DFT results

surface-hydroxylated m-ZrO$_{2}$($\bar{1}$11) (4.5 OH_br/nm²), surface Zr atom (bonded to 6 O, and to C of the adsorbate; 1.6 Å below the adsorbate-free surface's top heavy atom) beside intact adsorbed pyrrole, surface concentration Γ = 0.75 nm⁻² / r2SCAN on r2SCAN+rVV10 geometries / net Bader charge of the zirconium atom in the ground state 2.62 e / atoms-in-molecules (AIM) charge on Zr with the core vacancy present and its charge counted 2.66 e
cubic Sc2O3 [Ia-3], Mg on Sc's site next to Zr on Sc's site, charge 0, on the Sc site with 6 O at 2.12 Å and the Sc site with 6 O at 2.08 to 2.16 Å, atom: Zr with 6 O at 2.05 to 2.15 Å, part of the defect / DFT-r2SCAN / net Bader charge on Zr in the ground state 2.60 e
monoclinic ZrO$_{2}$(010) sandwiched between TiN(001) electrodes with an excess of 5.5 O atoms/nm², Zr atom (bonded to 8 O at 2.10 to 2.53 Å; bonded to the added O; 2.9 Å into the monoclinic ZrO2(010) from the electrode's outer plane) at interstitial O (2.5 Å into the monoclinic ZrO2(010) from the electrode's outer plane) in a stack / DFT-r2SCAN (remark: one small model of the interface; includes a wider rearrangement of the stack; atoms move off their sites) / ground-state net Bader charge on the zirconium atom 2.67 e / occupancy gain of the atom carrying the core hole (states within about ±1 eV of E$_{F}$) 0.44
fluorinated monoclinic HfO$_{2}$($\bar{1}$11) with a surface F density of 18.3 × 10¹⁴ cm⁻², Zr atom (bonded to 4 N, and to 2 F of the surface) of intact adsorbed Zr(NMe2)4, surface concentration Γ = 0.76 nm⁻² / r2SCAN on r2SCAN+rVV10 geometries (remark: the surface is metastable, as it has a lower form; a bond of the surface opens) / net Bader charge of the zirconium atom in the ground state 2.39 e / atoms-in-molecules (AIM) charge on Zr with the core vacancy present and its charge counted 2.29 e / screening electrons gained by the adsorbate with the core hole (Bader count, which overstates charge transfer) 0.19